- MgO, B–B complex (B(Mg)–B(Mg)), charge +2, Ci symmetry, local vibrational mode: the highest of 8, shared by the defect's B and B: PBEsol at r2SCAN's lattice (remark: its lab check passed, but had no case like this) harmonic wavenumber 1202 cm-1
- amorphous multicomponent oxide with In, Ga and Zn cations in a mole ratio of 2:3:1, Zn atom (bonded to 5 O; 3.23 Å from the defect) at interstitial H (charge -1; as a hydroxyl; nearest metals Zn at 2.3 Å, Zn at 2.4 Å, Ga at 2.5 Å, Ga at 2.6 Å and Zn at 2.7 Å): HSE06 on r2SCAN geometries (remark: such values missed their lab check; a learned potential made the glass; metals trap two of the electrons, and in HSE06 such forms are almost never as stable as charge +1) quadrupole coupling C_Q of ⁶⁷Zn -20.4 MHz